First-principles data

We ran r2SCAN+rVV10 on Ba$_2$YSe$_3$ (space group P-3m1) and found that its interband ε2 (0.5 eV) is 21, its interband ε2 (0.75 eV) is 12, its interband ε2 (1 eV) is 3.5, its interband ε2 (1.25 eV) is 1.8, its interband ε2 (1.5 eV) is 1.1 and its interband ε2 (2 eV) is 0.43. We ran r²SCAN on CaY$_2$Al (space group P4/mmm) and found that its magnetic moment is 0.20 μB/atom. We ran HSE06 on KCr(C$_2$O$_4$)$_2$·2H$_2$O (space group C2/m) and found that its calculated least direct gap is 5.13 eV. We ran r²SCAN on AgBi(CO3)2 (space group C2/c) and found that its formation energy is -1.22 eV/atom.